Simulation summary

| crystal | space group | method | remark | formation energy per atom [eV atom⁻¹] |
|---|---|---|---|---|
| K2VCl3F | Immm | r2SCAN | not the ground state | -2.29 |
| Cs2NbSeCl5 | I4mm, #107 | HSE06 | - | -1.69 |